First-principles data

PET-OMat-S (machine-learned potential) predicts that rhombohedral Ga5N3As2 (space group R3m, No. 160) has a formation enthalpy of -0.13 eV atom⁻¹.

TM predicts that tetragonal Pt4Zn6LiAu (space group I4/mmm, No. 139) (remark: doubtful: it includes the strain energy of another functional's geometry) has a formation enthalpy of -0.48 eV atom⁻¹.

SevenNet-l3i5 (machine-learned potential) predicts that orthorhombic La2Co4Si3Ge (space group Amm2, No. 38) has a formation enthalpy of -0.73 eV atom⁻¹.

DFT (PBEsol) predicts that tetragonal Na2WO4 (space group I-42m, No. 121) has a formation enthalpy of -2.11 eV atom⁻¹. As measured, Na2WO4 (Fd-3m) has a formation enthalpy of -1547 kJ/mol.

DFT (PBEsol) gives Ru2Ni2GeSi (space group P4mm) a formation enthalpy of -0.29 eV atom⁻¹.

OFR2 predicts that orthorhombic Hf2Ta2CN3 (space group Pmmm, No. 47) (remark: doubtful: it includes the strain energy of another functional's geometry) has a formation enthalpy of -1.43 eV atom⁻¹.

DFT (PBEsol) predicts that tetragonal Ti2PtNiGe2 (space group P-4m2, No. 115) has a formation enthalpy of -0.80 eV atom⁻¹.

DFT-LDA gives trigonal Pb3S2Se (space group P-3m1, No. 164) a formation enthalpy of -0.67 eV atom⁻¹.